Calculated properties

Ga2O3 (C2/m), β-gallia-type structure, axes b < c < a, β = 104°, in tension along [101], other stresses relaxed by r2SCAN meta-GGA -> d(Ga–O) of the most stretched bond at tensile strain ε = 0% 2.016 Å, d(Ga–O) of the most stretched bond at tensile strain ε = 1% 2.029 Å, d(Ga–O) of the most stretched bond at tensile strain ε = 2.5% 2.047 Å, d(Ga–O) of the most stretched bond at tensile strain ε = 5% 2.090 Å, d(Ga–O) of the most stretched bond at tensile strain ε = 7.5% 2.150 Å, d(Ga–O) of the most stretched bond at tensile strain ε = 8.8% 2.183 Å